amorphous InGaZnO_x (In/Ga/Zn molar ratio 3/1/1), In atom (bonded to 5 O and 1 H; to 6 O without the defect; 2.04 Å from the defect) at an O vacancy holding one H (charge +1; as H on metal; the missing O was bonded to 4 In; nearest metals In at 2.1 Å, In at 2.2 Å, In at 2.6 Å, In at 2.6 Å and In at 3.7 Å); DFT (r2SCAN) (remark: such values missed their lab check, which had only other elements; a learned potential made the glass); quadrupole coupling constant C_Q of ¹¹⁵In 156 MHz; electric field gradient asymmetry parameter 0.14
amorphous In-Ga mixed oxide with a molar In-to-Ga ratio of 1:5, Ga atom (bonded to 4 O; 3.02 Å from the defect) at an O vacancy (charge 0; the missing O was bonded to 1 In and 2 Ga; nearest metals In at 1.8 Å, Ga at 1.8 Å, Ga at 3.0 Å, Ga at 3.1 Å and Ga at 3.5 Å); DFT (r2SCAN) (remark: not checked against measurements; a learned potential made the glass; with the core hole its sign may differ); initial-state Ga 1s core-level binding energy shift relative to the Ga average in the defect-free film 0.39 eV; Ga 1s BE shift (initial state only, same atom, defective minus pristine) -0.12 eV
gaseous V(NCO)4, name: tetrakis(isocyanato)vanadium; binary-encounter-Bethe (BEB) theory on Hartree-Fock orbitals with an ωB97M-V threshold (remark: not checked against measurements; its ionization threshold is unsure); 70 eV total electron ionisation (EI) cross-section 17.1 Å²; 100 eV total electron ionisation (EI) cross-section 17.8 Å²; 200 eV total electron ionisation (EI) cross-section 15.5 Å²; 500 eV total electron ionisation (EI) cross-section 9.83 Å²; 1000 eV total electron ionisation (EI) cross-section 6.15 Å²
clean h-La$_2$O$_3$(0001) surface, C atom (bonded to 3 H and C) of intact adsorbed EtSH, adsorbate coverage of 0.83 per nm²; r2SCAN on r2SCAN+rVV10 geometries (remark: at best metastable, as a reacted form is lower); C Bader charge (ground state) 0.03 e
gas-phase silylation reaction MoCl$_4$ + Si$_2$Cl$_6$ → Mo(SiCl$_3$)Cl$_3$ + SiCl$_4$; ωB97X-D3(BJ); Mo–Cl interatomic distance for the bond that reacts in the first reactant 2.22 Å; BO_Mayer(Mo–Cl) of the reacting bond in reactant 1 1.12; net charge on the Mo atom in reactant 1 by Hirshfeld partitioning 0.61 e; reactive silicon–silicon bond length in the second reactant 2.31 Å; Mayer bond index of the reacting Si–Si bond of the second reactant 0.90; Hirshfeld charge of the reacting Si atom in the second reactant 0.24 e
ScAl7N8 (Cm), Mn on Al's site, an ordered alloy, on the 2a site with 4 N neighbours at a mean 1.91 Å; hybrid DFT (HSE06) (remark: this method missed its lab check); q$_{max}$ (stable charge states) 2 e; lowest stable charge state q -1 e
aqueous Ge–Si hydrolysis (cluster: GeH$_3$-SiH$_3$, model for: SiGe, reagent: H2O, assisting species: NH$_3$), 3 additional explicit water molecules, 1 M etchant, direct pathway without adduct formation; ωB97M-V/SMD//B3LYP-D4 (remark: this method missed its lab check; no saddle was found, so a constrained structure stands in for it); free energy of TS1 with respect to the isolated reactants at 25 °C (Ge–O bond forming, Ge–Si bond breaking, hydrogen transfer) 150.2 kJ mol⁻¹
Mo(110) with 0.9 I per nm² on its terrace, etch step *MoI + *I → MoI2(g) (the Mo is an adatom, and takes I from the terrace), 1.12 nm² cell; r2SCAN+rVV10; zero-point-energy contribution to the activation barrier -0.01 eV
the reaction H2* → 2 H* on Al/Sc-terminated Al3Sc(111) precovered with 8.6 Cl per nm², 1.16 nm² cell; rev-vdW-DF2 (remark: this method missed its lab check on clean surfaces' barriers; it binds differently on the clean surface); E$_{TS}$(covered) − E$_{TS}$(clean), both relative to the gas phase 0.31 eV
two-layer PtSSe on PtS$_2$ heterostructure in the AbC AcB stacking, with S-Pt-Se sequence from the bottom in the top layer, stacking sequence read from the bottom up, capital letters denote anions, lattice-matched by strain; r2SCAN+rVV10 (remark: not checked against measurements); interlayer distance between facing atomic planes 2.868 Å; electrostatic potential of the top vacuum region relative to the bottom one 806.5 mV; interlayer shear phonon frequency with the layers treated as rigid 19.0 cm⁻¹; rigid-layer breathing mode frequency 28.7 cm⁻¹; transferred electron density Δn (bottom layer → top layer) -2.78 ×10¹² cm⁻²
amorphous InGaZnO_x (In/Ga/Zn molar ratio 3/2/1), hydroxyl's O at an O vacancy holding two H (charge +2); LAK ΔSCF on r2SCAN geometries (remark: a learned potential made the glass); O 1s binding energy shift scatter (1σ, 8 sites) 0.35 eV
(0001) surface of β-Si$_3$N$_4$ with 6.0 NH$_2$ nm⁻² and 6.0 NH nm⁻², etch step (*N)SiF3 + HF(g) + HF(g) → *NH + HF(g) + SiF4(g) (HF breaking the last Si-N back bond, with a second HF as the proton's relay; once the site has reacted with 2 HF; the site also has a dative bond), 1.50 nm² surface cell; RPBE//r2SCAN+rVV10 (remark: r2SCAN+rVV10 missed its lab check on barriers; a higher saddle may lie on the way; a lower path may exist; the reference surface relaxed to a lower form; the saddle covers only a later part of the step); transition-state energy relative to the separated reactants 1.05 eV
the aqueous oxidation of the Ge-Ge bond of Ge(GeH3)2(OH)-GeH3 (a cluster model of germanium) by ClO⁻, 3 further explicit waters, etchant at 1 mol/L, one-step oxidation; ωB97M-V/C-PCM//B3LYP-D4 (remark: this method missed its lab check; only the oxidant's O transfer was searched, and its Cl transfer may be much faster; ωB97M-V's barriers for Ge and SiGe are far above those from measured etch rates); Gibbs free energy of activation ΔG‡ at 25 °C for the greatest climb from the reactants or any previously reached minimum 84.1 kJ mol⁻¹; log10 of the Eyring rate constant per bond (s⁻¹) at 25 °C and 1 M etchant -1.9
ZnS (zinc sulfide) (F-43m), nitrogen on the sulfur sublattice at the Zn-core 30° Shockley partial dislocation, Burgers vector 1/6⟨112⟩, line along ⟨110⟩, glide plane (111), core structure: glide set, unreconstructed, one defect per 15.2 Å of line; DFT (r2SCAN) (remark: not checked against measurements); charge transition level ε(0/-1) in the bulk, relative to the VBM 0.12 eV
wurtzite gallium nitride (P6$_3$mc), Os dopant on a Ga site ($\mathrm{Os_{Ga}}$), charge +1, atom: Ga with 4 N at 1.93 to 1.98 Å, 3.2 Å from the defect; HSE06 ΔSCF on r2SCAN geometries (remark: such values missed their lab check, which had only other elements); Ga 2p core-level shift relative to the perfect crystal 0.41 eV
Ru(CO)$_5$ on CO-covered, Al-terminated RuAl(100) (CO coverage 6.2 nm⁻²), surface cell area 1.61 nm²; optB88-vdW//rev-vdW-DF2 (remark: the same calculation in rev-vdW-DF2 missed its lab check on clean surfaces); chemisorption or physisorption energy (negative if bound) -2.25 eV; change in E$_{ads}$ with respect to the pristine surface (positive = less strongly bound) -0.10 eV
protolytic elimination of HF from Rh(NH$_2$)$_2$F$_4$ + NH$_3$ to form Rh(NH$_2$)$_3$F$_3$ in the gas phase; transition-state theory with Eckart tunneling on ωB97M-V//ωB97X-D3(BJ) (remark: this method missed its lab check on rates; needs a change of spin, so may be far slower); log10 of the reaction probability per collision at 100 °C, quartet path, high-pressure limit -6.9; log10 of the reaction probability per collision at 200 °C, quartet path, high-pressure limit -6.2; log10 of the reaction probability per collision at 300 °C, quartet path, high-pressure limit -5.7; log10 of the reaction probability per collision at 400 °C, quartet path, high-pressure limit -5.3
the reaction CH3CH2OH* → CH2CH2OH* + H* on Ir(111) precovered with 2.9 CH2CHCH2 per nm², 1.03 nm² cell; optB88-vdW//rev-vdW-DF2 (remark: not checked against measurements); reaction energy at infinite separation of the adsorbed species 0.08 eV
OsAl (Pm-3m), Ga migration by the vacancy mechanism, on Al's site, paired with a vacancy of Al; RPBE on r2SCAN geometries (remark: not checked against measurements; an upper bound; activation energies built on it missed their lab check); migration barrier in all three dimensions 3.60 eV; highest saddle-point energy for solute jumps, relative to the most stable solute–vacancy pair 3.07 eV
splitting of chemisorbed CHOH into adsorbed COH and a hydrogen adatom on Al-terminated NiAl(100); harmonic transition-state theory on optB88-vdW//rev-vdW-DF2 (remark: the same calculation in rev-vdW-DF2 missed its lab check on barriers); 200 °C forward rate constant, log10(k/s⁻¹) 0.1; 300 °C forward rate constant, log10(k/s⁻¹) 2.5; 400 °C forward rate constant, log10(k/s⁻¹) 4.2; lg(k$_{rev}$/s⁻¹) at 300 °C, site-normalised, unit coverages 3.3
an O vacancy near the interface of SiO2 on the polar faces of GaN, 1.2 Å into the amorphous SiO2 from interface 1, the Ga face, (0001), of GaN against SiO2; DFT (r2SCAN) (remark: one site in one model; a metastable level in HSE06; the same calculation in HSE06 missed its lab check); ε(+2/+1) − E$_{VBM}$, GaN 1.93 eV; ε(+1/0) − E$_{VBM}$, GaN 1.41 eV
4H-SiC(0001), with one OH on each top Si atom, ordered monolayer of the silanetriol C6H7F9O3Si (O-H* + R-Si(OH)3 → O-Si(OH)2R* + H2O, R = 1H,1H,2H,2H-perfluorohexyl); BEEF-vdW on rev-vdW-DF2 geometries (remark: not checked against measurements; on the hexagonally stacked one of this polytype's two terraces; the silanes aren't cross-linked; a small difference, which magnifies errors); ΔE per added molecule (2.44 → 3.05 molecules/nm², ΔE < 0 favorable) -0.7 eV; ΔE per added molecule (3.05 → 3.49 molecules/nm², ΔE < 0 favorable) -0.1 eV
IrSi thermal ALD (Ir(C2H4)2Cp → SiH$_3$CH$_3$) on IrSi(011) (Si-terminated, b < a < c), doses: 10 Pa for 2 s then 100 Pa for 10 s, with 5 s purges; a mean-field microkinetic model on r2SCAN+rVV10//rev-vdW-DF2 (worse than guessing on published processes) (remark: this model missed its lab check; growth from the precursor alone may be false; the model has no sink for the precursor's carbon, so any that stays limits growth; no growth of IrSi, with solid C favoured; that may be false, as this functional puts deposition too far uphill); net GPC (Ir, 200 °C) 0.00 atoms/nm²; net GPC (Si, 200 °C) 0.016 atoms/nm²; net GPC (Ir, 300 °C) 0.00 atoms/nm²; net GPC (Si, 300 °C) 0.00 atoms/nm²
amorphous InGaZnO_x (In/Ga/Zn molar ratio 1/3/6), O atom (of a hydroxyl; neighbours Ga at 1.87 Å (which has 4 O), Zn at 2.00 Å (4 O); H at 1.001 Å; 1.0 Å from the defect) at interstitial H (charge -1; as a hydroxyl; nearest metals Ga at 2.5 Å, Zn at 2.5 Å, In at 3.0 Å, In at 3.0 Å and Ga at 3.0 Å); r2SCAN ΔSCF (remark: a learned potential made the glass; it may ionize in a larger cell; metals trap two of the electrons, and in HSE06 such forms are almost never as stable as charge +1; without the cell's charged background, about 0.2 eV higher per unit of positive charge); O 1s chemical shift in binding energy, referenced to the average of all O sites in the defect-free film 0.79 eV
N monovacancy near the interface of h-BN-capped monolayer WSe$_2$, 1.9 Å into the h-BN from interface 1, at a site bonded to 3 B; HSE06+D3(BJ) (remark: one site in one model; one charge is only metastable; includes a wider rearrangement of the stack; not converged with the cell's size; this method missed its lab check); trap level E$_t$(0/-1) measured from E$_V$ of the WSe$_2$ monolayer 2.23 eV; depth of the (0/-1) trap level below the conduction band edge of monolayer WSe$_2$ -0.48 eV; transition level above valence band of h-BN (0/-1) 3.75 eV; transition level below conduction band of h-BN (0/-1) 1.78 eV
Ni interstitial in a-AlN, average of the lowest-energy sites of the cells; DFT (r2SCAN) (remark: not checked against measurements; a learned potential made the glass; charge or spin leaves the guest in some cells; inside a band); (3+/2+) level relative to the valence band maximum -0.52 eV
Mo$_3$Si (trimolybdenum silicide) (Pm-3n), unsupported (100) film with a thickness of 0.92 nm, made, slab of 7 atomic layers with two Mo/Si-terminated surfaces, conduction at 300 K along the in-plane <100> axis of higher conductivity; PBEsol on rescaled r2SCAN geometries (remark: not checked against measurements); ballistic conductance divided by width (G$_b$/W) 8.51 G₀/nm; area-specific ballistic conductance G$_{bal}$/A 0.723 ×10¹⁵ S/m²; area-normalized ballistic conductance relative to bulk 0.892; fraction of bulk conductivity at the same constant scattering time 0.578
amorphous In-Ga mixed oxide with a molar In-to-Ga ratio of 1:1, O atom (bonded to 1 In and 2 Ga; 2.98 Å from the defect) at an O vacancy (charge 0; the missing O was bonded to 2 In and 1 Ga; nearest metals Ga at 1.6 Å, In at 2.0 Å, In at 2.3 Å, In at 3.6 Å and In at 3.7 Å); LAK on r2SCAN geometries (remark: such values missed their lab check; a learned potential made the glass); NQCC C_Q for ¹⁷O 5.80 MHz
Cl$_2$ adsorbate on the clean (111) surface of palladium, coverage 0.95 per nm², reacted: split into 2 × Cl (on Pd), 1 Cl-Cl bond opened; rev-vdW-DF2; length of the shortest adsorbate-to-surface Cl-Pd bond 2.44 Å
HCHO* → HCO* + H* on Cp-precovered Rh(111) (1.9 Cp/nm²), surface cell area 1.57 nm²; rev-vdW-DF2 (remark: not checked against measurements); reaction energy at infinite separation of the adsorbed species -0.55 eV
clean GaSb (110) facet, reaction N (adatom) + Sb (top layer) → N (top layer) + Sb (adatom) (incorporation of an adatom), 1.58 nm² surface cell; rev-vdW-DF2//r2SCAN+rVV10 (remark: not checked against measurements; includes a rearrangement of the surface); incorporation energy (negative if favourable) -0.75 eV
corundum (alumina), N-Zn pair ($\mathrm{N_{O}}$–$\mathrm{Zn_{Al}}$), charge -1, spin 1/2, about C1 symmetry, nucleus: Al with 5 O at 1.89 to 1.95 Å and 1 N at 1.94 Å, 1.94 Å from the atom with the most spin; DD-PBE0 on HSE06 geometries (remark: the isotropic part lacks core polarization); a$_{iso}$(²⁷Al) -18.0 MHz; ²⁷Al dipolar hyperfine coupling b (A$_∥$ = a$_{iso}$ + 2b) 1.20 MHz